Simulation summary

Q: What does G0W0@r2SCAN, with spin-orbit coupling where it matters, at 300 K give for 6H-silicon carbide?
A: The G0W0 hole density-of-states effective mass is 2.02 m0.